* CHCHCCHCHCHCCH* dissociation to CHCHCCHCHCHCC* + H* at the (100) surface of rhodium: r2SCAN+rVV10//rev-vdW-DF2 (remark: not checked against measurements) reaction energy relative to isolated adsorbed species, without coadsorbate interactions 0.11 eV
* antiparallel bilayer CdI2 halfway between the AbC AcB and AbC BaC stackings, atomic planes listed from the bottom, A/B/C for anions and a/b/c for cations: DFT (LDA) (remark: not checked against measurements) energy referenced to the AbC AcB stacking order 17.76 meV per unit cell, vertical distance between the nearest atomic planes of adjacent layers 3.431 Å
* H2(ads) → 2 H(ads) on Al-terminated Al3Ta(110), Ta precoverage 15.8 nm⁻², cell cross-section 1.4 nm^2: rev-vdW-DF2 (remark: this method missed its lab check on clean surfaces' barriers; an adsorbed state may be short-lived; it may split as it lands) barrier height from the adsorbed reactant to the transition state 0.02 eV
* elemental silicon (Si) in P63/mmc, hexagonal-diamond structure, in shear on (0001) along [1-100], other stresses relaxed: RPBE true shear stress at a shear strain of 1.4% 0.69 GPa, true shear stress at a shear strain of 3.5% 1.73 GPa, true shear stress at a shear strain of 7% 3.42 GPa, true shear stress at a shear strain of 10.5% 5.04 GPa, true shear stress at a shear strain of 14% 6.51 GPa, true shear stress at a shear strain of 17.5% 7.67 GPa
* corundum (aluminum(III) oxide), Mo_Al, charge 0, spin 3/2, about C3 symmetry, nucleus: Al with 6 O at 1.84 to 2.02 Å, 2.7 Å from the atom with the most spin: DD-PBE0 on HSE06 geometries e²qQ/h of ²⁷Al 3.79 MHz, net unpaired spin inside the atomic Voronoi polyhedron 0.004 electrons
* a-Ga-Zn-O (cation ratio Ga:Zn = 1:2), Zn atom (neighbours O at 1.82, 1.84 and 1.97 Å; nearest metal Zn at 2.75 Å; 2.13 Å from the defect) at an O vacancy (charge +2; the missing O was bonded to 2 Ga and 2 Zn; nearest metals Zn at 2.1 Å, Ga at 2.5 Å, Ga at 2.6 Å, Ga at 2.6 Å and Zn at 2.7 Å): LAK on r2SCAN geometries (remark: such values missed their lab check; a learned potential made the glass) ⁶⁷Zn NMR quadrupolar coupling parameter C_Q 53.2 MHz, asymmetry parameter η of the electric field gradient tensor 0.56
* (2×2)-O_hcp/Ru(0001) at θ_O = 0.25, Cl atom (bonded to Ga; one of 2 alike) of intact adsorbed GaCl3, at a coverage of 0.99/nm²: RPBE ΔSCF on r2SCAN+rVV10 geometries (remark: its lab check passed, but had no case like this; at best metastable, as a reacted form is lower) BE(Cl 2p3/2) relative to the Fermi edge with single-line experimental calibration 198.77 eV
* m-zirconium(IV) oxide, C_O–Sr_Zr, +1 charge state, spin-1/2, at the O site with 3 Zr neighbors at an average distance of 2.09 Å, near-C1 symmetry: DD-PBE0 on HSE06 geometries (remark: this charge is never the stable one) total spin-up minus spin-down population of the C atoms 0.55 electrons, total spin-up minus spin-down population of the O atoms 0.29 electrons, total spin-up minus spin-down population of the Sr atoms 0.01 electrons, total spin-up minus spin-down population of the Zr atoms 0.14 electrons
* an O vacancy with added 2 H near the interface of amorphous Al2O3 on monolayer WSe2, 1.7 Å into the amorphous Al2O3 from interface 1: HISS (remark: one site in one model; not checked against measurements) binding energy of 2 H relative to free atoms (positive = bound), in charge state 0 before and after 4.86 eV, binding energy (positive if bound) relative to 2 free H atoms (Fermi level at the CBM of monolayer WSe2) 4.86 eV
* wurtzite-type AlN with iron substituted on 25% of the cation sites, zero pressure, one Al36Fe12N48 SQS: r2SCAN+rVV10 (remark: this method missed its lab check; the gap is narrow, which makes responses unsure; an electronic state is unsure) ε_∞,⊥ 5.27, ε_∞,∥ 5.59
* a-In-Ga-O (cation ratio In:Ga = 3:1), In atom (bonded to 5 O; 3.51 Å from the defect) at an O vacancy holding two H (charge +2; as one H on metal and a hydroxyl; the missing O was bonded to 2 In and 2 Ga; nearest metals Ga at 1.8 Å, In at 2.4 Å, Ga at 2.4 Å, In at 2.4 Å and Ga at 3.4 Å): HSE06 on r2SCAN geometries (remark: such values missed their lab check, which had only other elements; a learned potential made the glass) C_Q (e²qQ/h) of ¹¹⁵In -260 MHz
* low-density amorphous InGaZnO4 (5.24 g/cm³), O atom (bonded to 1 In, 1 Ga and 1 Zn; 2.62 Å from the defect) at an O vacancy with one H 2.8 Å away (charge -1; as H on metal; the missing O was bonded to 2 Ga and 2 Zn; the metals nearest to the vacant site are Ga at 1.5 Å, Ga at 1.6 Å, Zn at 2.5 Å, Zn at 2.8 Å and Ga at 3.6 Å): LAK on r2SCAN geometries (remark: such values missed their lab check; a learned potential made the glass; metals trap two of the electrons, and in HSE06 such forms are almost never as stable as charge +1) nuclear quadrupole coupling constant C_Q of ¹⁷O 4.90 MHz